First-principles data

Task: estimate the rev-vdW-DF2 result for Ti(HI)(NH)(a) → Ti(NH)(a) + HI(a), TiN(100), N/Ti termination.
Answer: breaking Ti-I bond distance at the TS 3.46 Å, rigid-slab imaginary frequency at the first-order saddle point, given as a positive number 31 cm^-1, net Bader charge of the adsorbate at the transition state -0.09 e and ZPE correction to the forward barrier 0.00 eV

Q: What does r2SCAN ΔSCF on r2SCAN+rVV10 geometries give for a Cl atom (bonded to Hf) of intact adsorbed HfCl4 on pristine Rh(111) (adsorbed at an areal density of 1.01/nm²) (remark: not checked against measurements)?
A: The ΔBE(Cl 2p3/2) vs. Cl bonded to Hf in HfCl$_4$(g) (adsorbate-free surface work function Φ added) is -2.88 eV, the initial-state term of ΔE$_B$(Cl 2p3/2) relative to Cl attached to Hf in HfCl$_4$ gas, after adding the work function Φ of the adsorbate-free surface is -0.91 eV and the final-state component ΔE$_{final}$ of the Cl 2p3/2 shift from Cl bonded to Hf in HfCl$_4$ gas, after addition of the work function of the surface without adsorbate is -1.97 eV.

Task: estimate the DD-RSH-CAM result for the $\mathrm{Na_{Sn}}$ defect in rutile tin dioxide (remark: this charge state isn't settled).
Answer: shortest Na–O separation, defect charge -3 2.21 Å and off-center distance of the Na dopant, charge state -3 0.00 Å

Task: estimate the r2SCAN+rVV10 result for polar orthorhombic (Pca21) HfO2 with Sc on 12.5% of the cation sites and compensating vacancies on 3.12% of the O sites ((111) film at -2% biaxial strain, one quasi-random Hf28Sc4O62 cell, single domain, axis 1 the long one and 3 along the polarization as counted from fluorite).
Answer: clamped-ion piezoelectric coefficient e33 0.52 C m⁻², e33^int -1.47 C m⁻² and unrelaxed-ion elastic constant C33 468 GPa

Task: estimate the optB88-vdW//rev-vdW-DF2 result for the reaction Mo(CH2CHCHCH2)3(g) + 2 H2(g) → Mo(s) + CH2CHCHCH2(g) + 4 C2H4(g) (remark: this method missed its lab check, putting depositions too far uphill).
Answer: ΔE$_{rxn}$ (electronic) 0.18 eV, reaction Gibbs energy at 200 °C with all gaseous species at partial pressures of 1 bar -1.85 eV, reaction Gibbs energy at 300 °C with all gaseous species at partial pressures of 1 bar -2.30 eV and reaction Gibbs energy at 400 °C with all gaseous species at partial pressures of 1 bar -2.73 eV

Q: What does B2GP-PLYP-D3(BJ)//ωB97X-D3(BJ) give for cleavage of the RuO$_2$–O bond in gas-phase RuO$_3$ (remark: not checked against measurements)?
A: The energy required to break the bond at T = 0 K is 4.80 eV.

Task: estimate the HSE06 hybrid DFT result for a nearest-neighbor $\mathrm{H_{i}}$–$\mathrm{As_{B}}$ pair in cubic boron arsenide (global-minimum configuration found for each charge state) (remark: not checked against measurements).
Answer: hydrostatic strain-induced shift in formation energy for charge state q = 0 at ΔV/V = -1.5% 273 meV, hydrostatic strain-induced shift in formation energy for charge state q = 0 at ΔV/V = +1.5% -268 meV, ΔE$_f$ at -2% biaxial strain in the (001) plane, lowest-energy defect orientation, q = 0 527 meV, ΔE$_f$ at +2% biaxial strain in the (001) plane, lowest-energy defect orientation, q = 0 -572 meV, strain-induced shift in formation energy for the lowest-energy defect orientation, uniaxial stress along [110], -1% strain, q = 0 113 meV and strain-induced shift in formation energy for the lowest-energy defect orientation, uniaxial stress along [110], +1% strain, q = 0 -157 meV

Task: estimate the PBEsol on HSE06 geometries result for C on Si's site next to N on Si's site in diamond cubic Si [Fd-3m] (charge 0, spin 1/2, about C3v symmetry, nucleus: Si with 4 Si at 2.35 to 2.40 Å, 3.74 Å from the atom with the most spin, mean of 6 alike) (remark: sensitive to the k-mesh; the isotropic part lacks core polarization).
Answer: A$_{iso}$(²⁹Si) -4.37 MHz and b(²⁹Si) (A∥ = a + 2b) -1.29 MHz

Q: What does HSE06 ΔSCF on r2SCAN+rVV10 geometries give for a surface N atom (bonded to H and 3 Al; level with the adsorbate-free surface's top heavy atom) beside reacted EtOH (split into C2H5O (on Al) and H (on N)) on clean (10$\bar{1}$0)-oriented AlN surface (adsorbed at an areal density of 1.08/nm²) (remark: its lab check passed, but had no case like this; other products may be lower)?
A: The binding energy E$_b$ of the nitrogen 1s level with respect to the vacuum level of the surface without adsorbates (calibrated to one measured line) is 402.19 eV and the ΔE$_B$(N 1s) relative to the substrate line is 1.07 eV.

Q: What does harmonic transition-state theory on r2SCAN+rVV10//rev-vdW-DF2 give for the reaction Ru(CH2CHCHCH2)(PhEt)* → Ru(PhEt)* + CH2CHCHCH2* on Ru(0001) precovered with 7.5 H per nm² (1.59 nm² cell, PhEt: ethylbenzene) (remark: the same calculation in rev-vdW-DF2 missed its lab check on clean surfaces' barriers; the barrier may be far too high, as the path may not begin at the reactant's lowest pose; DFT didn't follow the whole path; may be too fast, as any rise to the separated fragments isn't counted)?
A: The log10 of the forward rate constant in s⁻¹ at 200 °C is 2.2, the log10 of the forward rate constant in s⁻¹ at 300 °C is 4.0, the log10 of the forward rate constant in s⁻¹ at 400 °C is 5.3 and the log10 of the reactive sticking probability at 300 °C, assuming no blocking by the layer is 0.0.

Q: What does r2SCAN meta-GGA give for polar orthorhombic (Pca2_1) HfO$_2$, Sn on 6.25% of cation sites, uncompensated O vacancies on 3.12% of O sites (fully relaxed, single Hf$_{30}$Sn$_2$O$_{62}$ SQS) (remark: not checked against measurements)?
A: The polycrystalline bulk modulus in the Hill approximation is 192 GPa and the Hill average of the shear modulus, μ$_H$ is 104 GPa.

Task: estimate the r2SCAN meta-GGA result for ZnO:Ta (P6₃mc) with [Ta] = 8.8×10²⁰ cm⁻³ (2.08% of Zn sites) (neutral dopants in a periodic supercell, lattice constants fixed at the undoped r2SCAN values, 3m site symmetry) (remark: not checked against measurements).
Answer: average first-shell distance around tantalum 1.928 Å, shortest Ta nearest-neighbor distance 1.887 Å, maximum Ta–ligand bond length 2.018 Å, displacement Δr of Ta relative to the host lattice site 0.07 Å, mean bond distance between the atom to be replaced and its first neighbours in the perfect host crystal 1.973 Å and mean stress-free linear lattice strain 0.474 %

Task: estimate the harmonic transition-state theory on r2SCAN+rVV10//rev-vdW-DF2 result for the reaction CH2N(C)CHC* → CH2NC* + CHC* on Ni-terminated δ-Ni2Si(100) (axes b < a < c) (remark: the same calculation in rev-vdW-DF2 missed its lab check on barriers).
Answer: log10 of the forward rate constant in s⁻¹ at 200 °C 7.5, log10 of the forward rate constant in s⁻¹ at 300 °C 8.6, log10 of the forward rate constant in s⁻¹ at 400 °C 9.3 and log10 of the site-normalized backward rate constant in s⁻¹ at unit coverages, 300 °C -0.2

Task: estimate the DD-PBE0 on HSE06 geometries result for the $\mathrm{B_{i}}$ defect in α-quartz silica (charge +2, spin 1/2, about C1 symmetry, nucleus: O with 1 B at 1.48 Å and 2 Si at 1.77 to 1.79 Å, 1.48 Å from the atom with the most spin) (remark: this charge is never the stable one).
Answer: ¹⁷O isotropic hyperfine coupling constant -62.6 MHz, electron–nuclear dipolar coupling constant T for ¹⁷O (A∥ = A$_{iso}$ + 2T) -4.72 MHz, quadrupolar coupling constant χ of oxygen-17 6.75 MHz and spin density integrated over the atom's Voronoi cell 0.036 electrons

Q: What does DD-r2SCAN give for a nearest-neighbor $\mathrm{Ti_{Hf}}$–$\mathrm{N_{O}}$ pair in polar orthorhombic hafnium oxide [Pca2$_1$, #29] (global-minimum configuration found for each charge state) (remark: not checked against measurements)?
A: The trap level E$_t$ − E$_v$ (+3/+1) is 2.27 eV, the pressure derivative of the (+3/+1) level position above the valence-band maximum is -6 meV/GPa and the linear pressure coefficient of E$_{CBM}$ − ε(+3/+1) is 18 meV/GPa.

Task: estimate the DFT (PBEsol) result for InPtLa [P$\bar{6}$2m, #189] (r2SCAN-optimized geometry).
Answer: average carrier speed at the Fermi level 3.85 ×10⁵ m/s

Task: estimate the LAK ΔSCF on r2SCAN geometries result for an In atom (with a share of the trapped electrons; neighbours O at 2.08, 2.27 and 2.52 Å; nearest metal Ga at 2.68 Å; 3.38 Å from the defect) at an O vacancy holding one H (charge -1; as H on metal; the missing O was bonded to 2 In, 1 Ga and 1 Zn; nearest metals Zn at 1.9 Å, Ga at 2.0 Å, In at 2.6 Å, In at 2.8 Å and Ga at 3.2 Å) in InGaZnO$_4$ in a low-density amorphous state at 5.53 g/cm³ (remark: not checked against measurements; a learned potential made the glass; metals trap two of the electrons, and in HSE06 such forms are almost never as stable as charge +1; without the cell's charged background, about 0.2 eV higher per unit of positive charge).
Answer: indium 3d core-level binding energy minus its mean value in the film without defects -0.32 eV

Q: What does rev-vdW-DF2 give for CHCC(a) → CH(a) + C2(a), RhAl(110), Al/Rh termination (remark: this method missed its lab check)?
A: The activation energy from the adsorbed reactant is 1.34 eV.

Task: estimate the harmonic transition-state theory on optB88-vdW//rev-vdW-DF2 result for the reaction Ti(CH3)2Cp2* → Ti(CH3)Cp2* + CH3* on Si-terminated C54-TiSi2(111) precovered with 8.8 Si per nm² (A = 1.82 nm²) (remark: the same calculation in rev-vdW-DF2 missed its lab check on clean surfaces' barriers; the search may have missed a lower arrangement of the layer; may be too fast, as any rise to the separated fragments isn't counted).
Answer: log10 of the reactive uptake coefficient per gas-surface collision at T = 300 °C 0.0

Q: What does scalar-relativistic r2SCAN give for a pair of neutral N and Si atoms in vacuum (head-on impact, CM-frame energies, lowest electronic state obtained) (remark: not checked against measurements)?
A: The r$_{min}$(E = 1 eV) is 1.222 Å, the r$_{min}$(E = 3 eV) is 1.182 Å, the r$_{min}$(E = 10 eV) is 1.087 Å, the r$_{min}$(E = 30 eV) is 0.939 Å, the r$_{min}$(E = 100 eV) is 0.699 Å and the r$_{min}$(E = 300 eV) is 0.4824 Å.

Q: What does B2GP-PLYP-D3(BJ)//ωB97X-D3(BJ) give for the gas-phase ion-pair formation e⁻ + CF3CH2OCF2CHF2 → CHF2CF2O⁻ + CF3CH2⁺ (rearranged) + e⁻ (parent molecule: 1,1,2,2-tetrafluoroethyl 2,2,2-trifluoroethyl ether) (remark: not checked against measurements)?
A: The minimum energy thermochemically required for the reaction at 0 K is 8.53 eV.

Q: What does ωB97M-V//r2SCAN+rVV10 give for a full inhibitor layer of pivalic acid (bound by tBuCOOH + NH2* → C5H9O2* + NH3) on NH$_2$/NH-terminated amorphous Si$_3$N$_4$ (4.3 NH$_2$/nm², 4.3 NH/nm²) (in-plane cell area 1.16 nm², areal density of 3.4 molecules/nm²) (remark: r2SCAN+rVV10 missed its lab check on layers' densities and losses; one patch of a glass that a learned potential made; the slab has a lower form)?
A: The mean reaction energy per molecule is -0.73 eV and the re-adsorption reaction energy of the least strongly bound molecule is -0.50 eV.

Task: estimate the HISS + transition-state theory with a kT/h prefactor result for a Si dangling bond (backed by two Si and one Ge, a model of the Pb1 centre) near the interface of SiO$_2$/Si$_{0.75}$Ge$_{0.25}$(001) strained to Si (1.0 Å into the Si0.75Ge0.25 from interface 1, total charge 0, reaction: Si-H + HF → Si-F + H2) (remark: one path at one site in one model; the reactants have a lower arrangement; not checked against measurements).
Answer: log₁₀ of the forward reaction rate (s⁻¹) including zero-point energy at 125 °C -8.1 and log₁₀ of the forward reaction rate (s⁻¹) including zero-point energy at 400 °C 0.7

Task: estimate the r2SCAN+rVV10 result for the reaction HfCp(NMe2)3 → C11H22HfN3* + H* (by C-H scission; HfCp(NMe2)3 = (cyclopentadienyl)tris(dimethylamido)hafnium) at a full inhibitor layer of trimethylamine (bound by NMe3 → C3H8N* + ½ H2; 3.4 per nm²) on bare W(110) surface (supercell area of 1.48 nm²) (remark: not checked against measurements; the inhibitors move aside, over an unknown barrier).
Answer: E$_{TS}$ relative to the separated reactants 0.90 eV, barrier height measured from the adsorbed state 1.67 eV and increase in TS energy caused by the inhibitor, relative to the uninhibited surface, each at its best site 4.11 eV

Q: What does r2SCAN+rVV10 give for the reaction LaI2* + F* + SiI4(g) → LaI3* + SiFI3(g) at a top La atom (originally bonded to 9 F) on LaF$_3$(0001) surface (cell area 1.33 nm²) (remark: not checked against measurements)?
A: The reaction energy for uptake of the ligand is -0.65 eV.

Q: What does ωB97M-V//ωB97X-D3(BJ) give for the gas-phase EI fragmentation BH$_2$(NCO) + e⁻ → [BH(NCO)]⁺ + H + 2e⁻ (remark: not checked against measurements)?
A: The minimum energy thermochemically required for the reaction at 0 K is 11.23 eV.

Task: estimate the r2SCAN meta-GGA result for an O atom (bonded to 3 Ga; 3.77 Å from the defect) at interstitial H (charge -1; as H on metal; nearest metals In at 1.9 Å, In at 1.9 Å, Ga at 2.7 Å, Ga at 2.8 Å and Ga at 3.3 Å) in amorphous In-Ga oxide (In:Ga = 1:2) (remark: such values missed their lab check; a learned potential made the glass; usually not the lowest form at this charge).
Answer: NQCC C_Q for ¹⁷O 4.78 MHz and EFG asymmetry parameter η 0.35

Task: estimate the LAK result for SrAlGe [P-6m2] (r2SCAN structure) (remark: the lattice has imaginary phonons at 295 K in one or more functionals).
Answer: average carrier speed at the Fermi level 6.60 ×10⁵ m/s

Q: What does r2SCAN+rVV10 give for the reaction SiH4(g) → SiH3* + H* (dissociative adsorption) at neighbouring atoms of two dimers in one row (bare Ge and bare Ge) on clean Ge(001)-2x1 (surface supercell of 2.56 nm²)?
A: The zero-point energy correction to the activation energy from the adsorbed state is -0.06 eV, the zero-point energy correction to the transition-state energy relative to the separated reactants is -0.02 eV, the zero-point energy correction to the adsorption energy before reaction is 0.03 eV and the zero-point energy correction to the reaction energy from the separated reactants to the product is 0.04 eV.

Q: What does r2SCAN meta-GGA give for Si-site C at the commensurate B20 CoSi(001)/TiN(111) heterointerface, Ti-terminated on the TiN side (1.15 nm² of interface per solute atom, surface cell ratio 6:15, relative rotation 0°, residual TiN strain 1.5% / -2.4%) (remark: not checked against measurements; an idealized interface, with no sites tried inside the TiN; may not be fully relaxed; the host has moments that may be an artifact; the interface was relaxed in a higher electronic state)?
A: The segregation energy at the most stable site, relative to a substitutional site in bulk CoSi (negative = favorable segregation) is -2.37 eV.

Task: estimate the r2SCAN-D4//ωB97X-D3(BJ) result for the gas-phase dissociation PCl3 → PCl2 + Cl (remark: not checked against measurements).
Answer: energy required to break the bond at T = 0 K 3.23 eV

Task: estimate the ωB97X-D3(BJ) result for the reactant adduct in the vapor-phase ligand-exchange step NbI$_5$ + AlH(CH$_3$)$_2$ → NbHI$_4$ + Al(CH$_3$)$_2$I (singlet state).
Answer: relative entropy at 298 K and 1 bar (vs. separated reactants) -158.4 J/(mol K) and Σq_Hirshfeld (atoms of reactant 1) 0.30 e